| Formula | Symmetry | Method | Result |
|---|---|---|---|
| AuCuGe2Y | No. 119 | r2SCAN meta-GGA | V_zz at the Y nucleus 0.94 ×10²¹ V/m²; EFG asymmetry (Y) 0.00; V_zz at the Cu nucleus -0.79 ×10²¹ V/m²; EFG asymmetry (Cu) 0.00; Cu quadrupolar coupling magnitude 4.23 MHz; highest Cu NQR frequency 2.11 MHz |
| BSi2Ti6 | No. 189 | r2SCAN meta-GGA | B_0 158 GPa |
| Al3Ir2NiZr3 | No. 189 | r2SCAN meta-GGA | shear elastic modulus 68.9 GPa; modulus of elasticity 182 GPa; negative ratio of transverse to axial strain 0.32; mass per unit volume 8.75 g/cm3; B 167 GPa; Ranganathan–Ostoja-Starzewski anisotropy index 1.6 |
| MgPt2Si2 | No. 12 | r2SCAN meta-GGA | mean imaginary part of the interband dielectric function from 800 to 2500 nm 17 |
| Na3O3SV | No. 161 | r2SCAN shifted to the HSE06 gap | refractive index extrapolated to infinite wavelength 1.88; high-frequency dielectric constant 3.53; real part of the complex refractive index at 589 nm 1.94; Δn (long-wavelength limit) 0.103; refractive-index anisotropy at 589 nm 0.142; Abbe no. 19 |
| Rh3Sn5Tb2 | No. 36 | r2SCAN meta-GGA | Tb 5d partial density of states at the Fermi level per eV per Tb atom 0.47; Rh 4d partial density of states at the Fermi level per eV per Rh atom 0.37; Sn 5s partial density of states at the Fermi level per eV per Sn atom 0.040; Sn 5p partial density of states at the Fermi level per eV per Sn atom 0.29 |
| In3Mg4Ni2 | No. 12 | r2SCAN meta-GGA | plasma frequency 4.80 eV; root-mean-square Fermi velocity 7.56 ×10⁵ m/s; product of electrical resistivity ρ and carrier mean free path λ 17.0 ×10⁻¹⁶ Ω m²; minimum plasma energy ħω_p 3.86 eV; largest principal value of ω_p 5.42 eV; resistivity × MFP along the best axis 13.9 ×10⁻¹⁶ Ω m² |
| Cs3NaNp2Te6 | No. 12 | r2SCAN+rVV10 | m*_DOS (electrons) 14 mₑ; CB effective density of states at 300 K 1.3e+21 cm⁻³; energy offset of the next same-spin conduction band 0.03 eV; hole effective mass 7.8 mₑ; effective hole mass for density of states calculations 6.1 mₑ; valence-band effective DOS at 300 K 3.8e+20 cm⁻³ |
| La3RuIn3Ge2 | P-62m | r2SCAN meta-GGA | Ge 4p partial density of states at the Fermi level per eV per Ge atom 0.090 |
| Al4Ga3PtSr2 | No. 115 | r2SCAN meta-GGA | R(450 nm) 57 %; R(550 nm) 56 %; R(633 nm) 53 %; R(650 nm) 52 % |
| Ni2PdTe6 | No. 162 | HSE06 hybrid DFT | calculated E_g 0.00 eV |
| BaCuSb2 | No. 129 | r2SCAN+rVV10 | imaginary dielectric function ε_2 (interband only) at 0.5 eV 23; imaginary dielectric function ε_2 (interband only) at 0.75 eV 19; imaginary dielectric function ε_2 (interband only) at 1 eV 9.1; imaginary dielectric function ε_2 (interband only) at 1.25 eV 4.0; imaginary dielectric function ε_2 (interband only) at 1.5 eV 2.7; imaginary dielectric function ε_2 (interband only) at 2 eV 3.4 |